Simulation summary

rev-vdW-DF2//r2SCAN+rVV10 gives the reaction Ru(PhEt)(Et-chd·H)* + H2 → Ru(Et-chd·H)(H2)* + PhEt on a-SiO₂ (OH coverage 4.1 nm⁻²) after O-H(surf) + Ru(PhEt)(Et-chd)(g) → O-Ru(PhEt)(Et-chd·H)(surf) (1.45 nm² cell) (remark: not checked against measurements; a lower path may exist; from a constrained structure, not a true saddle; one patch of a glass that a learned potential made; the precursor's own reaction is doubtful; the slab has a lower form) an activation barrier from the adsorbed state of 2.05 eV and an apparent activation energy relative to the separated reactants of 1.98 eV.
ωB97M-V//r2SCAN+rVV10 gives the reaction Si2H6(g) + H* → Si2H5* + H2(g) (exchange with a surface group; the molecule's Si atom gives one of its own H atoms to the leaving group, and takes the surface's) at a surface Si atom at a step's edge on hydrogen-covered silicon (001)-2×1 surface containing nonrebonded SB steps (4.73 nm² cell) (remark: not checked against measurements) an activation energy from the adsorbed state of 2.22 eV, a TS energy vs. separated reactants of 1.80 eV, a reverse barrier height with respect to the products in their adsorbed state of 1.97 eV and an overall energy barrier including desorption (largest rise from any state to a later one) of 2.22 eV.
rev-vdW-DF2//r2SCAN+rVV10 gives the reaction Si2H6(g) → SiH3* + SiH3* (dissociative adsorption; the two halves go to the two atoms of one dimer) at whichever two nearby dimer atoms give the lowest path (bare Ge and bare Ge) on clean Si(001)-2×1, with its top three layers of Ge (2.36 nm² cell) (remark: r2SCAN+rVV10 missed its lab check on barriers) an activation energy from the adsorbed state of 1.06 eV, a TS energy vs. separated reactants of 0.60 eV, a barrier for the reverse reaction of 2.18 eV and an overall kinetic barrier (largest cumulative energy climb between any state and a later one) of 1.06 eV.
HSE06-D3(BJ)//r2SCAN+rVV10 gives the ligand transfer F* + Zn(CH3)2 → CH3* + ZnF(CH3), which hands CH3 to a top Al atom (originally bonded to 3 O and 3 F) on F-terminated α-Al₂O₃(0001) (15.3 F/nm²) (1.37 nm² cell) (remark: r2SCAN+rVV10 missed its lab check on barriers; a surface atom is also pulled from its site) an activation energy from the adsorbed state of 1.90 eV, an ETS relative to the separated reactants of 1.53 eV and an energy barrier of the back reaction from the adsorbed products of 0.36 eV.
HSE06-D3(BJ)//r2SCAN+rVV10 predicts that the reaction [C5H7O2]* + Hf(OiPr)4 → OiPr* + [C5H7O2]Hf(OiPr)3 (Hf(OiPr)4 = tetraisopropoxohafnium) at a full inhibitor layer of acetylacetone (enol) (bound by Hacac + NH2* → C5H7O2* + NH3; 3.4 per nm²), less one molecule per cell, on NH₂/NH-terminated amorphous Si₃N₄ (4.3 NH₂/nm², 4.3 NH/nm²) (1.16 nm² cell) (remark: not checked against measurements; crowded by its periodic images; its edge-sharing tetrahedra may be unusually reactive; one patch of a glass that a learned potential made; the slab has a lower form) has an activation barrier from the adsorbed state of 3.22 eV.